compound  space group  system  method  remark  result
monoclinic HfO2  P21/c, #14  Mo at the Hf position, spin state with total moment 2 μB for defect charge -2 and 1 μB for defect charge -3  DD-r2SCAN  one charge is never the lowest (negative U); the carrier changes its orbital on the way; from an extrapolated curve; such barriers missed their lab check, and real ones can be far lower  classical capture barrier from the configuration-coordinate curves (electron capture at charge -2) 0.27 eV; Marcus capture barrier (electron capture at charge -2) 0.23 eV
InGaZnO4  P2/m, #10  Os at the Ga position, ordered cation arrangement, net magnetization 1 μB (q = +2), 0 μB (q = +1)  hybrid DFT (HSE06)  the spin is unsure; such barriers missed their lab check, and real ones can be far lower  classical capture barrier from the configuration-coordinate curves (electron capture at charge +2) 0.00 eV; Marcus capture barrier (electron capture at charge +2) 0.00 eV; Marcus capture barrier (hole capture at charge +1) 0.30 eV
monoclinic ZrO2  P21/c  W on Zr's site, net spin 2 μB at charge 0 and 3 μB at charge -1  HISS  from an extrapolated curve; such barriers missed their lab check, and real ones can be far lower  classical capture barrier from the configuration-coordinate curves (electron capture at charge 0) 0.10 eV; Marcus capture barrier (electron capture at charge 0) 0.08 eV
c-Si  -  Te at a substitutional site complexed with a vacancy, spin state with total moment 1 μB for defect charge -1 and 0 μB for defect charge -2  DD-r2SCAN  it has rearranged away from the named sites; one vibration describes it poorly; such barriers missed their lab check, and real ones can be far lower  classical capture barrier from the configuration-coordinate curves (electron capture at charge -1) 0.05 eV; Marcus capture barrier (electron capture at charge -1) 0.03 eV
4H-SiC  P63mc, #186  Mg at the Si position, quasi-cubic Si site, spin moment 2 μB in charge state 0 and 1 μB in charge state -1  HISS  from an extrapolated curve; such barriers missed their lab check, and real ones can be far lower  classical capture barrier from the configuration-coordinate curves (hole capture at charge -1) 0.19 eV
beta-Ga2O3  C2/m, #12  N at the O position, 3-fold Ga-coordinated O site, mean distance 1.87 Å, total magnetic moment 0 μB for q = +1 and 1 μB for q = 0  DFT (r2SCAN)  a lower electronic state was found; the host also self-traps holes; such barriers missed their lab check, and real ones can be far lower  classical capture barrier from the configuration-coordinate curves (hole capture at charge 0) 0.39 eV
wurtzite GaN  P63mc, #186  interstitial W, N↑ − N↓ equivalent to 2 μB at q = +2 and 1 μB at q = +1, higher-lying local minimum at q = +1  HISS  from an extrapolated curve; such barriers missed their lab check, and real ones can be far lower  classical capture barrier from the configuration-coordinate curves (electron capture at charge +2) 0.01 eV
quartz (SiO2)  P3221, #154  Ir at the Si position, N↑ − N↓ equivalent to 2 μB at q = +1 and 3 μB at q = 0, higher-lying local minimum at q = +1  hybrid DFT (HSE06)  from an extrapolated curve; such barriers missed their lab check, and real ones can be far lower  classical capture barrier from the configuration-coordinate curves (hole capture at charge 0) 0.09 eV
beta-Si3N4  -  N monovacancy complexed with a Si monovacancy, at the N site with 3 Si neighbors (average distance 1.74 Å), spin moment 1 μB in the 0 charge state and 0 μB in the -1 charge state, with the 0 charge state in a metastable structure  hybrid DFT (HSE06)  from an extrapolated curve; such barriers missed their lab check, and real ones can be far lower  classical capture barrier from the configuration-coordinate curves (hole capture at charge -1) 0.07 eV
HfSiO4  I41/amd  P on Si's site, net spin 0 μB at charge +1 and 1 μB at charge 0  HISS  one charge is never the lowest (negative U); the carrier changes its orbital on the way; from an extrapolated curve; such barriers missed their lab check, and real ones can be far lower  classical capture barrier from the configuration-coordinate curves (electron capture at charge +1) 0.57 eV; Marcus capture barrier (electron capture at charge +1) 0.55 eV; Marcus capture barrier (hole capture at charge 0) 1.27 eV
diamond-cubic Ge  Fd-3m, #227  Ag at a substitutional site, spin state with total moment 1 μB for defect charge -2 and 0 μB for defect charge -3  HISS  from an extrapolated curve; such barriers missed their lab check, and real ones can be far lower  classical capture barrier from the configuration-coordinate curves (hole capture at charge -3) 1.64 eV
HfZrO4  Pc  vacancy of O, on the O site with 2 Hf + 2 Zr neighbours at a mean 2.19 Å, net spin 0 μB at charge 0 and 1 μB at charge -1, in a metastable form at charge 0  HISS  such barriers missed their lab check, and real ones can be far lower  classical capture barrier from the configuration-coordinate curves (electron capture at charge 0) 0.01 eV; Marcus capture barrier (electron capture at charge 0) 0.01 eV